r²SCAN+rVV10//rev-vdW-DF2 predicts that CH2NH* → CH2N* + H* on Ru(0001) (remark: the same calculation in rev-vdW-DF2 missed its lab check) has a reaction barrier measured from the adsorbed reactant of 0.69 eV and an E_a,app (from the gas-phase reactant) of -1.44 eV. RPBE//rev-vdW-DF2 predicts that the reaction MoH(EtCp)* → Mo(EtCp)* + H* on Mo(110) (remark: the top lies below the separated reactants or products) has a reaction barrier measured from the adsorbed reactant of -0.21 eV.